## the gas-phase abstraction SiBr4 + H → SiBr3 + HBr
PBE0-D3(BJ)//ωB97X-D3(BJ) results
remark: the same calculation in ωB97M-V missed its lab check on activation energies
doublet TS enthalpy relative to isolated reactants (T = 298 K): 26.8 kJ mol⁻¹

## gas-phase reaction Ir(EtCp)(chd) → Ir(CH3)(chd) + cyclo[C(CH2)CHCHCHCH], chd: 1,3-cyclohexadiene
CCSD(T)//PBE0-D3(BJ) results
remark: the same calculation in ωB97M-V missed its lab check on main-group barriers; the saddle lies below the separated products
ΔH‡(298 K), single step: 312.7 kJ mol⁻¹

## silyl-transfer reaction MoOCl4 + SiH2Cl2 → MoO(SiHCl2)Cl3 + HCl in the gas phase
ωB97M-V//ωB97X-D3(BJ) (ωB97X-V for some structures) results
remark: not checked against measurements
Δ‡H at 298 K (singlet PES, referenced to separated reactants): 132.6 kJ mol⁻¹

## the gas-phase reaction AlH2I → AlI + H2
PBE0-D3(BJ) results
remark: the same calculation in ωB97M-V missed its lab check on main-group barriers
ΔH‡(298 K), single step: 281.2 kJ mol⁻¹
entropy of activation at 298 K and 1 bar for a single step: 8 J/(mol K)

## gas-phase reaction Zr(OEt)4 + H2S → Zr(OEt)3(SH) + EtOH
ωB97M(2)//PBE0-D3(BJ) results
remark: not checked against measurements; the saddle lies below the separated products; the barrier from the reactants' complex may be much higher
HTS − ΣH(separated reactants) at 298 K, one step: 10.5 kJ mol⁻¹

## gas-phase reaction HfCpCl3 + B(OH)(OSiH3)2 → Hf(OB(OSiH3)2)CpCl2 + HCl, second reactant: a molecular model of boron's hydroxyl; surface modeled: silica
r2SCAN-D4//ωB97X-D3(BJ) results
remark: not checked against measurements
Δ‡H at 298 K (singlet PES, referenced to separated reactants): 15.9 kJ mol⁻¹

## gas-phase reaction Si(OMe)4 + NH3 → Si(NH2)(OMe)3 + MeOH
ωB97M-V//PBE0-D3(BJ) results
remark: not checked against measurements; the barrier from the reactants' complex may be much higher
HTS − ΣH(separated reactants) at 298 K, one step: 116.0 kJ mol⁻¹
Gibbs free energy of activation at 298 K and 1 bar (one step, relative to separated reactants): 166 kJ mol⁻¹
Gibbs free energy of activation at 500 K and 1 bar (one step, relative to separated reactants): 197 kJ mol⁻¹
Gibbs free energy of activation at 700 K and 1 bar (one step, relative to separated reactants): 227 kJ mol⁻¹

## gas-phase reaction SiF3(O2CH) → SiHF3 + CO2
ωB97M(2)//PBE0-D3(BJ) results
remark: not checked against measurements
one-step activation enthalpy at 298 K: 234.6 kJ mol⁻¹

## gas-phase reaction Hf(CH3)2Cp2 + SiH(OSiH3)3 → HfH(CH3)Cp2 + Si(CH3)(OSiH3)3, second reactant: a molecular model of a hydride; surface modeled: silica
r2SCAN-D4//ωB97X-D3(BJ) results
remark: not checked against measurements
Δ‡H at 298 K (singlet PES, referenced to separated reactants): 65.6 kJ mol⁻¹

## gas-phase reaction Hf(N(CH3)2)3Cp + Si(NH2)4 → Hf(NHSi(NH2)3)(N(CH3)2)3 + CpH, second reactant: a molecular model of an amino group; surface modeled: silicon nitride
PBE0-D3(BJ)//ωB97X-D3(BJ) results
remark: not checked against measurements; another of the model's groups binds in the highest saddle, which may lie too low
Δ‡H at 298 K (singlet PES, referenced to separated reactants): 56.5 kJ mol⁻¹

## gas-phase reaction Al(CH3CH(CH2)CH3)Br2 → Al(CH3)Br2 + CH3CHCH2
r2SCAN-D4//PBE0-D3(BJ) results
remark: the same calculation in ωB97M-V missed its lab check on main-group barriers
ΔH‡(298 K), single step: 129.5 kJ mol⁻¹

## gas-phase reaction SiH3OCH3 → SiHOCH3 + H2
ωB97M-V//PBE0-D3(BJ) results
remark: this method missed its lab check on main-group barriers
ΔH‡(298 K), single step: 264.1 kJ mol⁻¹